Calculated properties

β-Ga2O3, manganese at the gallium position (MnGa), octahedral Ga site, charge state +1, 3 unpaired electrons, no free-carrier scattering, 1×10²⁰ cm⁻³
functional: PBEsol (partly with r²SCAN force constants) + T-matrix and Boltzmann transport
remark: the same calculation in r2SCAN missed its lab check on dopants that give free carriers; the defect's scattering is probably a little low; leaves out scattering by the defect's spin or reorientation; the longest shear waves are probably too slow
mean phonon-defect scattering rate at 1 THz (force-constant perturbation only): 0.082 ns⁻¹

low-cristobalite SiO2(101) with 4.9 single silanol groups per square nanometre, reaction O-Co(iPr-amd)* + H2O → O-Co(OH)* + HiPr-amd (co-reactant's ligand exchange; following O-H* + Co(iPr-amd)2 → O-Co(iPr-amd)* + HiPr-amd; the grafted Co is bonded to one O and one OH of the surface; iPr-amd = N,N'-diisopropylacetamidinato), slab model with a 1.63 nm² lateral cell
functional: rev-vdW-DF2//r²SCAN+rVV10
remark: not checked against measurements; the reference surface isn't in its lowest form; the reference surface relaxed to a lower form
binding energy before reaction (negative if bound): -0.75 eV
ΔE_rxn from the separated reactants to the separated products: 0.73 eV
energy change from the separated reactants to the separated products, at the energetically preferred site found: 0.45 eV
energy of the adsorbed products relative to the separated reactants, before desorption: -0.83 eV
E_des of the gaseous product: 1.56 eV

half a monolayer of O in threefold-hollow sites on Mo(110), 2×1, band of the up-and-down vibration of H bonded to three Mo (mixed with the in-plane vibration of H bonded to three Mo; 2 modes per cell) at the reacting site after the step H2 → H* + H* (H2 dissociates at a bond to H), computational cell 1.1 nm² in area
functional: r²SCAN+rVV10
remark: the product may have lower forms
assigned motion's contribution to the vibrational band: 57 %

amorphous In-Ga oxide (In:Ga = 1:2), O atom (neighbours Ga at 1.87 Å (which has 4 O), Ga at 1.88 Å (4 O), Ga at 1.97 Å (4 O)), defect-free, quenched sample 8, 1 eV broadening, energy scale calibrated to ZnO's measured peak
functional: r²SCAN with a full core hole
remark: not checked against measurements; a learned potential made the glass
cross section at the 1st of 2 maxima in the O K-edge NEXAFS spectrum: 1.69 Mb
X-ray absorption cross-section σ at the 2nd of 2 O K-edge peaks: 0.40 Mb